| Crystal | Space group | Theory | Remark | Ga2SbBi–Ga2AsBi mixing energy (I-42d endmembers as reference) [meV atom⁻¹] |
|---|---|---|---|---|
| tetragonal Ga4SbAsBi2 | I-4 | r2SCAN+D4 | doubtful: it includes the strain energy of another functional's geometry | 5.120 |